r2SCAN+SOC predicts that Sn substituting for In in Ti6In2N in P4/mmm (1 in 8) has a near-Fermi-level density of states (DOS, window half-width ≈ 0.4 eV) of 1.091 states/eV per atom.

r2SCAN gives a neutral Fe vacancy (6-fold site) in Y3Fe8Ni in R-3m (36-atom cell) a near-Fermi-level density of states (DOS, window half-width ≈ 0.4 eV) of 0.699 states/eV per atom, a DOS spin polarization near E_F of -48.30 %, a total magnetization of the cell of 52.99 μB and a largest single-site spin moment (m_max) of 2.798 μB.

TM predicts that Ti4Si2CdSb5 in Cm (distant pair) has a near-Fermi-level density of states (DOS, window half-width ≈ 0.4 eV) of 0.580 states/eV per atom.

r2SCAN-L gives CuPd3O in Pm-3m a near-Fermi-level density of states (DOS, window half-width ≈ 0.4 eV) of 0.539 states/eV per atom.

HSE06 gives a neutral missing Mg atom (next to 10 Mg, 1 Si and 1 Zn) in ZnMg14Si in P-6m2 (supercell of 32 atoms) a near-Fermi-level density of states (DOS, window half-width ≈ 0.4 eV) of 0.348 states/eV per atom.

r2SCAN predicts that a neutral Ag interstitial in Ag6TeO8 in R-3 (supercell of 30 atoms) has a near-Fermi-level density of states (DOS, window half-width ≈ 0.4 eV) of 0.322 states/eV per atom.

LDA predicts that Nb substituting for Ti (site 4 of 8) in Ti8Al2C3N3 in P3m1 (12.5% Nb) has a near-Fermi-level density of states (DOS, window half-width ≈ 0.4 eV) of 0.362 states/eV per atom.

r2SCAN gives a neutral Al-on-Rh antisite in Al3RhMg2 in P6_3/mmc (supercell of 36 atoms) a near-Fermi-level density of states (DOS, window half-width ≈ 0.4 eV) of 0.315 states/eV per atom.

HSE06 predicts that a Zn dopant on an In site in Ga3InN2Sb2 in C2 (1-in-4 replacement) has a near-Fermi-level density of states (DOS, window half-width ≈ 0.4 eV) of 0.124 states/eV per atom.

AM05 gives a neutral Hf-on-Te antisite in a sheet of Hf2SiAsTe2 (54-atom cell) a near-Fermi-level density of states (DOS, window half-width ≈ 0.4 eV) of 0.303 states/eV per atom.

LDA predicts that a Ta dopant on a Rh site in B2 InRh (12.5% Ta substitution) has a near-Fermi-level density of states (DOS, window half-width ≈ 0.4 eV) of 0.661 states/eV per atom.

PBEsol gives Ga2Zn2MgSr in C2/m a near-Fermi-level density of states (DOS, window half-width ≈ 0.4 eV) of 0.398 states/eV per atom.

PBEsol predicts that a Co dopant on a Ni site (site 1 of 2) in BiIn4AgNi6 in Imm2 (1-in-18 replacement) has a near-Fermi-level density of states (DOS, window half-width ≈ 0.4 eV) of 0.593 states/eV per atom.

M06-SX predicts that SnMg2SrSi in I4mm has a near-Fermi-level density of states (DOS, window half-width ≈ 0.4 eV) of 0.238 states/eV per atom.

r2SCAN+SOC predicts that Ga substituting for Sn in Au4In2SnSb in I4/mmm (1 in 4) (remark: doubtful) has a near-Fermi-level density of states (DOS, window half-width ≈ 0.4 eV) of 0.361 states/eV per atom.

r2SCAN gives a Cr dopant on a vanadium site in V2TiSi6 in C222 (1-in-8 replacement) a near-Fermi-level density of states (DOS, window half-width ≈ 0.4 eV) of 0.363 states/eV per atom.

MS0 gives AlRu4Nb2Ti in R-3m a near-Fermi-level density of states (DOS, window half-width ≈ 0.4 eV) of 0.483 states/eV per atom.

HSE06 gives a neutral H interstitial in Ta3TiC3Si in Cm (24-atom cell) a near-Fermi-level density of states (DOS, window half-width ≈ 0.4 eV) of 0.251 states/eV per atom.

r2SCAN gives WAs in Cmcm a near-Fermi-level density of states (DOS, window half-width ≈ 0.4 eV) of 0.512 states/eV per atom.

optB86b-vdW predicts that an In dopant on an Al site (14-fold site) in Al3Fe4Si in P4/mmm (1-in-12 replacement) has a near-Fermi-level density of states (DOS, window half-width ≈ 0.4 eV) of 1.038 states/eV per atom, a DOS spin polarization near E_F of -8.12 %, a total magnetization of the cell of 1.569 μB and a largest single-site spin moment (m_max) of 0.785 μB.

r2SCAN+SOC predicts that Pd2PtSrAs in C2/m has a near-Fermi-level density of states (DOS, window half-width ≈ 0.4 eV) of 0.449 states/eV per atom.

PBEsol predicts that a neutral Rh vacancy (site 2 of 3) in Sr2Rh4InAs3 in P-4m2 (30-atom cell) has a near-Fermi-level density of states (DOS, window half-width ≈ 0.4 eV) of 0.593 states/eV per atom.

HSE06 gives a Ca dopant on a Ba site in Zn2Ba in Imma (1-in-8 replacement) a near-Fermi-level density of states (DOS, window half-width ≈ 0.4 eV) of 0.575 states/eV per atom.

HSE06 predicts that a neutral Ti vacancy (site 2 of 3) in Ti5NbRu6 in Immm (24-atom cell) has a near-Fermi-level density of states (DOS, window half-width ≈ 0.4 eV) of 0.211 states/eV per atom.